Calculated properties

YLaInSn (#216) / r2SCAN / frequency of the lowest Γ-point optical mode (negative values denote imaginary frequencies) 103.7 cm-1
1T-HfSe2 (P-3m1), at 1.5 GPa / LDA+SOC / average volume per atom 22.4 Å3/atom
Cu2ZrP2 (#164), uniaxial strain ∥ [0001]: +1.5% / PET-OMat-S (machine-learned potential) / E(ε) − E(0) 1.557 meV atom⁻¹ / uniaxial stress (tension positive) 2.131 GPa
Ir3NiSi2 (#115) / HSE06 / bulk modulus B0 253 GPa